Relaxed structures from a DFT study of these cases:
- a bilayer of α-In2Se3-type In2S3 (fourfold side up) on α-In2Se3-type In2S3 (fourfold side down) in AbBcA BaCcB stacking; at +2% biaxial strain, sites lettered from the bottom, anions in capitals
- a bilayer of α-In2Se3-type In2S3 (fourfold side up) on α-In2Se3-type In2S3 (fourfold side down) midway between AbBcA BaCcB and AbBcA CbAaC stacking; at +2% biaxial strain, sites lettered from the bottom, anions in capitals
- a bilayer of α-In2Se3-type In2S3 (fourfold side up) on α-In2Se3-type In2S3 (fourfold side down) in AbBcA AcBbA stacking; at +2% biaxial strain, sites lettered from the bottom, anions in capitals
- a bilayer of α-In2Se3-type In2S3 (fourfold side up) on α-In2Se3-type In2S3 (fourfold side down) sliding from AbBcA BaCcB to AbBcA CbAaC stacking; at +2% biaxial strain, sites lettered from the bottom, anions in capitals
- a bilayer of α-In2Se3-type In2S3 (fourfold side up) on α-In2Se3-type In2S3 (fourfold side down) with its upper layer shifted 1/6 of the cell's long diagonal from AbBcA AcBbA stacking; at +2% biaxial strain, sites lettered from the bottom, anions in capitals
- a bilayer of α-In2Se3-type In2S3 (fourfold side up) on α-In2Se3-type In2S3 (fourfold side down) with its upper layer shifted 5/12 of the cell's long diagonal from AbBcA AcBbA stacking; at +2% biaxial strain, sites lettered from the bottom, anions in capitals

They can include metastable forms, forms that only their symmetry keeps from distorting, and reference structures, such as a clean host or a free molecule. Many lattices were held, and may come from another functional.

A free-standing sheet (4 In and 6 S atoms), relaxed in r2SCAN+rVV10:
10
Lattice="3.4165 -1.9725 0 3.4165 1.9725 0 0 0 30" pbc="T T F"
S 0 0 6.837
In 2.278 0 7.937
S 2.278 0 10.324
In 4.555 0 11.93
S 0 0 13.096
S 0 0 16.904
In 4.555 0 18.07
S 2.278 0 19.676
In 2.278 0 22.063
S 0 0 23.163

A free-standing sheet (4 In and 6 S atoms), relaxed in r2SCAN+rVV10 with the layers' lateral shift held:
10
Lattice="3.4165 -1.9725 0 3.4165 1.9725 0 0 0 30" pbc="T T F"
S 0.131 0 7.09
In 2.416 0 8.19
S 2.24 0 10.571
In 4.445 0 12.182
S 6.712 0 13.347
S 1.274 0 16.655
In 5.828 0 17.819
S 3.478 0 19.43
In 3.247 0 21.807
S 0.978 0 22.908

A free-standing sheet (4 In and 6 S atoms), relaxed in r2SCAN+rVV10:
10
Lattice="3.4165 -1.9725 0 3.4165 1.9725 0 0 0 30" pbc="T T F"
S 0 0 7.278
In 2.278 0 8.378
S 2.278 0 10.765
In 4.555 0 12.371
S 0 0 13.532
S 2.278 0 16.468
In 0 0 17.629
S 4.555 0 19.235
In 4.555 0 21.622
S 2.278 0 22.722

A free-standing sheet (4 In and 6 S atoms), relaxed in r2SCAN+rVV10 with the layers' lateral shift held:
10
Lattice="3.4165 -1.9725 0 3.4165 1.9725 0 0 0 30" pbc="T T F"
S 6.763 0 7.242
In 2.204 0 8.342
S 2.302 0 10.727
In 4.613 0 12.334
S 0.062 0 13.496
S 2.805 0 16.504
In 0.527 0 17.666
S 5.107 0 19.272
In 5.177 0 21.659
S 2.897 0 22.759

A free-standing sheet (4 In and 6 S atoms), relaxed in r2SCAN+rVV10 with the layers' lateral shift held:
10
Lattice="3.4165 -1.9725 0 3.4165 1.9725 0 0 0 30" pbc="T T F"
S 6.823 0 7.193
In 2.267 0 8.293
S 2.28 0 10.68
In 4.563 0 12.286
S 0.012 0 13.449
S 3.428 0 16.551
In 1.146 0 17.714
S 5.696 0 19.32
In 5.683 0 21.707
S 3.406 0 22.807

A free-standing sheet (4 In and 6 S atoms), relaxed in rev-vdW-DF2:
10
Lattice="3.4367 -1.9842 0 3.4367 1.9842 0 0 0 30" pbc="T T F"
S 0 0 6.829
In 2.291 0 7.948
S 2.291 0 10.358
In 4.582 0 11.959
S 0 0 13.147
S 0 0 16.853
In 4.582 0 18.041
S 2.291 0 19.642
In 2.291 0 22.052
S 0 0 23.171

A free-standing sheet (4 In and 6 S atoms), relaxed in rev-vdW-DF2 with the layers' lateral shift held:
10
Lattice="3.4367 -1.9842 0 3.4367 1.9842 0 0 0 30" pbc="T T F"
S 0.159 0 7.091
In 2.458 0 8.211
S 2.246 0 10.612
In 4.448 0 12.22
S 6.725 0 13.407
S 1.296 0 16.596
In 5.877 0 17.782
S 3.506 0 19.389
In 3.248 0 21.786
S 0.966 0 22.906

A free-standing sheet (4 In and 6 S atoms), relaxed in rev-vdW-DF2:
10
Lattice="3.4367 -1.9842 0 3.4367 1.9842 0 0 0 30" pbc="T T F"
S 0 0 7.265
In 2.291 0 8.384
S 2.291 0 10.794
In 4.582 0 12.395
S 0 0 13.579
S 2.291 0 16.421
In 0 0 17.606
S 4.582 0 19.206
In 4.582 0 21.616
S 2.291 0 22.735

A free-standing sheet (4 In and 6 S atoms), relaxed in rev-vdW-DF2 with the layers' lateral shift held:
10
Lattice="3.4367 -1.9842 0 3.4367 1.9842 0 0 0 30" pbc="T T F"
S 6.795 0 7.231
In 2.209 0 8.35
S 2.318 0 10.758
In 4.646 0 12.36
S 0.069 0 13.545
S 2.82 0 16.455
In 0.529 0 17.64
S 5.138 0 19.241
In 5.209 0 21.651
S 2.915 0 22.77

A free-standing sheet (4 In and 6 S atoms), relaxed in rev-vdW-DF2 with the layers' lateral shift held:
10
Lattice="3.4367 -1.9842 0 3.4367 1.9842 0 0 0 30" pbc="T T F"
S 6.852 0 7.185
In 2.269 0 8.305
S 2.298 0 10.715
In 4.599 0 12.315
S 0.021 0 13.501
S 3.457 0 16.499
In 1.162 0 17.685
S 5.734 0 19.285
In 5.705 0 21.695
S 3.416 0 22.815

A free-standing sheet (4 In and 6 S atoms), relaxed in optB86b-vdW:
10
Lattice="3.4293 -1.9799 0 3.4293 1.9799 0 0 0 30" pbc="T T F"
S 0 0 6.827
In 2.286 0 7.95
S 2.286 0 10.357
In 4.572 0 11.959
S 0 0 13.148
S 0 0 16.852
In 4.572 0 18.041
S 2.286 0 19.643
In 2.286 0 22.05
S 0 0 23.173

A free-standing sheet (4 In and 6 S atoms), relaxed in optB86b-vdW with the layers' lateral shift held:
10
Lattice="3.4293 -1.9799 0 3.4293 1.9799 0 0 0 30" pbc="T T F"
S 0.164 0 7.104
In 2.458 0 8.227
S 2.237 0 10.625
In 4.436 0 12.233
S 6.708 0 13.422
S 1.33 0 16.582
In 5.903 0 17.769
S 3.522 0 19.38
In 3.189 0 21.767
S 0.916 0 22.891

A free-standing sheet (4 In and 6 S atoms), relaxed in optB86b-vdW:
10
Lattice="3.4293 -1.9799 0 3.4293 1.9799 0 0 0 30" pbc="T T F"
S 0 0 7.262
In 2.286 0 8.384
S 2.286 0 10.792
In 4.572 0 12.393
S 0 0 13.578
S 2.286 0 16.421
In 0 0 17.608
S 4.572 0 19.208
In 4.572 0 21.616
S 2.286 0 22.739

A free-standing sheet (4 In and 6 S atoms), relaxed in optB86b-vdW with the layers' lateral shift held:
10
Lattice="3.4293 -1.9799 0 3.4293 1.9799 0 0 0 30" pbc="T T F"
S 6.775 0 7.228
In 2.198 0 8.351
S 2.317 0 10.756
In 4.641 0 12.358
S 0.073 0 13.545
S 2.812 0 16.455
In 0.526 0 17.642
S 5.125 0 19.243
In 5.201 0 21.65
S 2.912 0 22.773

A free-standing sheet (4 In and 6 S atoms), relaxed in optB86b-vdW with the layers' lateral shift held:
10
Lattice="3.4293 -1.9799 0 3.4293 1.9799 0 0 0 30" pbc="T T F"
S 6.837 0 7.183
In 2.264 0 8.305
S 2.293 0 10.713
In 4.589 0 12.313
S 0.021 0 13.501
S 3.45 0 16.499
In 1.16 0 17.687
S 5.722 0 19.287
In 5.693 0 21.695
S 3.408 0 22.817

A free-standing sheet (4 In and 6 S atoms), relaxed in LDA:
10
Lattice="3.3783 -1.9505 0 3.3783 1.9505 0 0 0 30" pbc="T T F"
S 0 0 6.954
In 2.252 0 8.056
S 2.252 0 10.432
In 4.504 0 11.997
S 0 0 13.168
S 0 0 16.832
In 4.504 0 18.003
S 2.252 0 19.568
In 2.252 0 21.944
S 0 0 23.046

A free-standing sheet (4 In and 6 S atoms), relaxed in LDA with the layers' lateral shift held:
10
Lattice="3.3783 -1.9505 0 3.3783 1.9505 0 0 0 30" pbc="T T F"
S 0.113 0 7.202
In 2.37 0 8.305
S 2.217 0 10.676
In 4.412 0 12.244
S 6.653 0 13.415
S 1.221 0 16.586
In 5.722 0 17.756
S 3.421 0 19.323
In 3.261 0 21.694
S 1.015 0 22.797

A free-standing sheet (4 In and 6 S atoms), relaxed in LDA:
10
Lattice="3.3783 -1.9505 0 3.3783 1.9505 0 0 0 30" pbc="T T F"
S 0 0 7.434
In 2.252 0 8.536
S 2.252 0 10.912
In 4.504 0 12.476
S 0 0 13.646
S 2.252 0 16.354
In 0 0 17.524
S 4.504 0 19.087
In 4.504 0 21.464
S 2.252 0 22.566

A free-standing sheet (4 In and 6 S atoms), relaxed in LDA with the layers' lateral shift held:
10
Lattice="3.3783 -1.9505 0 3.3783 1.9505 0 0 0 30" pbc="T T F"
S 6.681 0 7.397
In 2.173 0 8.499
S 2.279 0 10.873
In 4.565 0 12.439
S 0.067 0 13.61
S 2.781 0 16.391
In 0.529 0 17.561
S 5.053 0 19.125
In 5.111 0 21.501
S 2.856 0 22.604

A free-standing sheet (4 In and 6 S atoms), relaxed in LDA with the layers' lateral shift held:
10
Lattice="3.3783 -1.9505 0 3.3783 1.9505 0 0 0 30" pbc="T T F"
S 6.743 0 7.348
In 2.238 0 8.45
S 2.256 0 10.826
In 4.514 0 12.39
S 0.015 0 13.561
S 3.394 0 16.439
In 1.136 0 17.61
S 5.634 0 19.174
In 5.616 0 21.55
S 3.364 0 22.652

A free-standing sheet (4 In and 6 S atoms), relaxed in r2SCAN+rVV10 with the layers' lateral shift held:
10
Lattice="3.4165 -1.9725 0 3.4165 1.9725 0 0 0 30" pbc="T T F"
S 3.412 1.868 7.152
In 2.273 -0.111 8.252
S 2.276 0.035 10.635
In 4.559 0.088 12.244
S 3.424 -1.881 13.407
S 3.424 0.401 16.593
In 1.143 0.405 17.756
S 5.692 0.458 19.365
In 5.689 0.604 21.748
S 3.412 0.597 22.848
